Ga6N3P2As (C222), Hg substituting for Ga (site 2 of 2), 8.33% Hg | HSE06 | theoretical gap between filled and empty levels 0.430 eV | net spin moment of the cell 1 μB | largest spin moment on one atom 0.197 μB